Calculated properties

PBEsol predicts that the (010) surface of FeB-type YPt in Pnma (9.0 Å film) has a work function of 3.63 eV.

PBE+D3(BJ) gives SnGeS4 in I-4 a hole mass (harmonic mean over directions) of 0.582 m_e.

PBE gives a (100) slab of Hg₂ZnSeTe₂ in I4̄m2 (9.0 Å thick layer) an ionization potential of 5.10 eV.

In experiments on Au (Fm-3m), the bulk modulus is 169 GPa (polycrystal, hard-drawn). PBEsol gives Au in Fm-3m a bulk modulus of 170 GPa.

PBEsol predicts that the neutral V_Se defect in a sheet of niobium diselenide (NbSe₂) (Se-rich limit, 36-atom supercell) has a formation energy of 1.92 eV.

PBEsol predicts that a (101̄0) slab of melonite (nickel ditelluride) (16.6 Å thick layer) has a surface energy of 0.64 J/m².

PET-MAD-S 1.6 (machine-learned potential) gives the (100) surface of GeSi2C2Sn in I-4m2 (3.5 Å film) a surface energy of 0.91 J/m².

PBEsol predicts that zirconium silicon selenide (ZrSiSe) in P4/nmm has a formation energy of -1.18 eV per atom.

LAK predicts that the Ge_Si defect in titanium monosilicide (TiSi) in Cmmm (dopant: Ge, 25%) has a density of states within about 0.4 eV of the Fermi level of 0.530 states/eV per atom.

In experiments on Nb (Im-3m), the mean surface energy is 2.1 J/m² (high temperature, printed temperature unit doubtful). EAM (force field) predicts that a (110) slab of bcc niobium (4.7 Å thick layer) has a surface energy of 1.96 J/m².

HSE06@PBE predicts that a 2D sheet of Bi₃SbS₆ (remark: doubtful) has an ionization potential of 5.90 eV.

PET-OMat-S (machine-learned potential) predicts that the (010) surface of Au2Ag in Immm (8.2 Å film) has a surface energy of 0.84 J/m².

LDA gives a (112̄0) slab of ordered In₀.₅Ga₀.₅Sb in P3m1 (6.7 Å thick layer) an ionization potential of 5.04 eV.

PBE predicts that a 2D sheet of HfSnSeS₃ (remark: doubtful: the smearing may have much effect on the result) has a mean in-plane Young's modulus of the sheet of 50.76 N/m.

r2SCAN gives a (110) slab of chalcopyrite silver indium telluride (6.8 Å thick layer) a surface energy of 0.28 J/m².

PBE gives a (100) slab of Zr-Ga compound ZrGa₃ in I4/mmm (3.9 Å thick layer) a surface energy of 1.41 J/m².

r2SCAN gives the In_Sn defect in ordered Sn₀.₂₅Si₀.₇₅ in P4̄m2 (dopant: In, 10%) a computed gap between filled and empty levels of 0.000 eV.

r2SCAN predicts that a (001) slab of CrB-type vanadium monoboride in Cmcm (8.9 Å thick layer) (remark: doubtful: it includes the strain energy of another functional's geometry) has a surface energy of 4.03 J/m².

PBE predicts that ordered Zr₀.₅Ti₀.₅N in Pmmn has a lattice constant a of 3.131 Å, a lattice constant b of 4.454 Å, a lattice constant c of 6.264 Å, a density of 6.353 g/cm³, a mean distance to the nearest neighbour of 2.172 Å and a shortest distance between two atoms of 2.132 Å.

RPBE gives a 2D sheet of GeCrTe₃ an ionization potential of 4.46 eV.

LDA gives the Cu_Cd defect (next to 1 S and 3 Se) in ordered CdS₀.₅Se₀.₅ in P3m1 (substitution level 1/18) a computed widest gap near the Fermi level of 0.547 eV and a computed gap between filled and empty levels of 0.000 eV.

As measured, bulk AlP (zinc blende, F-43m) has a band gap of 2.43 eV (298 K). HSE06 predicts that a (110) slab of zinc-blende aluminum phosphide (11.7 Å thick layer) has a computed band gap of 2.00 eV.

PBEsol gives the gold aluminum telluride AuAlTe₂ in P3m1 a formation energy of -0.13 eV per atom.

r²SCAN+D3(BJ)-ATM predicts that the N_O defect in lithium palladium oxide Li₂PdO₂ in Immm (dopant: N, 6.25%) has a net spin moment of the cell of 1 μB and a largest spin moment on one atom of 0.438 μB.